Calculated properties

Formula, Case, Functional, Remark, Spectral weight of the unfolded band at the Fermi surface [%], V band character at E_F [%], "Projection of the pristine host band onto the atom the dopant replaces, at the Fermi surface [%]"
"V-substituted 2H-MoTe2 (P63/mmc, 12.5% of the Mo sublattice, 1.6×10²¹ dopants/cm³)", "neutral dopants periodically arranged in the layered bulk, cell fixed to the undoped r2SCAN+rVV10 one, spin-orbit interaction omitted", r2SCAN on r2SCAN+rVV10 geometries, not checked against measurements; the band is ill-defined at some k-points, 70, 20, 10